Simulation summary

Compound; System; Method; Remark; Result
Ce-alloyed polar Pca2₁ Hf0.5Zr0.5O2 with Ce on 6.25% of cation sites; (111) epitaxial film, biaxial strain of 0%, alloy modelled by one Hf15Zr15Ce2O64 SQS, spatially uniform switching by oxygen transit through the metal planes, via Pbcm; LDA; not checked against measurements; "switching barrier 151.9 meV per formula unit; energy of the reversed state relative to the start, with the dopants left in place 0.0 meV per formula unit; spontaneous polarization (half the charge switched along c) 68.5 μC/cm²"
polar Pca2₁ phase of HfO2 with 3.12 cat.% Sr and compensating vacancies on 1.56% of O sites; (001) epitaxial film, biaxial strain of -1%, alloy modelled by one Hf31SrO63 SQS, spatially uniform switching by oxygen transit through the metal planes, via Pbcm; r2SCAN+rVV10; not checked against measurements; "switching barrier 156.9 meV per formula unit; energy of the reversed state relative to the start, with the dopants left in place -0.1 meV per formula unit; spontaneous polarization (half the charge switched along c) 65.0 μC/cm²"
polar Pca2₁ phase of ZrO2 with 6.25 cat.% In and compensating vacancies on 1.56% of O sites; cell relaxed to zero stress, single Zr30In2O63 SQS, all units switched together through Pbcm, oxygen penetrating the cation planes; HSE06 on r2SCAN+rVV10 geometries; not checked against measurements; switching barrier 174.3 meV per formula unit
wurtzite AlN with Ca on 4.17% of the cation sites and Ta on 2.08% of the cation sites; stress-free, one quasi-random Al45Ca2TaN48 cell, uniform polarization reversal through the layered hexagonal structure; r2SCAN+rVV10; not checked against measurements; "switching barrier 205.1 meV per formula unit; energy of the reversed state relative to the start, with the dopants left in place 1.9 meV per formula unit; spontaneous polarization (half the charge switched along c) 130.9 μC/cm²"
polar orthorhombic (Pca21) Hf0.5Zr0.5O2 with Sc on 6.25% of the cation sites and Ta on 6.25% of the cation sites; stress-free, one quasi-random Hf14Zr14Sc2Ta2O64 cell, uniform polarization reversal through the tetragonal structure; r2SCAN; not checked against measurements; "switching barrier 61.4 meV per formula unit; energy of the reversed state relative to the start, with the dopants left in place -1.1 meV per formula unit; spontaneous polarization (half the charge switched along c) 52.1 μC/cm²"
ZrO2:(Sc,F) in the polar Pca2₁ phase, 3.12% cation-site Sc and 1.56% anion-site F; fully relaxed, one Zr31ScO63F SQS, uniform switching through the tetragonal P4_2/nmc structure; r2SCAN+rVV10; not checked against measurements; "switching barrier 44.1 meV per formula unit; energy of the reversed state relative to the start, with the dopants left in place 3.9 meV per formula unit; spontaneous polarization (half the charge switched along c) 52.3 μC/cm²"
Ge-alloyed polar Pca2₁ Hf0.5Zr0.5O2 with Ge on 6.25% of cation sites; -2% biaxially strained (001) film, disorder represented by a single Hf15Zr15Ge2O64 SQS, concerted polarization flip along the tetragonal pathway; r2SCAN+rVV10; not checked against measurements; "switching barrier 42.8 meV per formula unit; energy of the reversed state relative to the start, with the dopants left in place 10.3 meV per formula unit; spontaneous polarization (half the charge switched along c) 52.7 μC/cm²"
Sc-doped wurtzite AlN with Sc on 50% of cation sites; (0001) layer, -2% biaxial strain, one quasi-random Al24Sc24N48 structure, lowest polarization-inversion path found with no constraint on the path, 48 formula units; r2SCAN; not checked against measurements; switching barrier 58.6 meV per formula unit